Calculated properties

- Mg2CdZnSeS3 [Cm]: DFT (r2SCAN) density 3.566 g/cm³, mean distance to the nearest neighbour 2.428 Å, lattice constant a 14.96 Å, lattice constant b 4.032 Å, lattice constant c 7.000 Å, β of the conventional cell 117.7 °
- MgZn3Se3Te [P3m1], -0.5% biaxial strain in the (11-20) plane: hybrid DFT (HSE06) volume 25.3 Å³/atom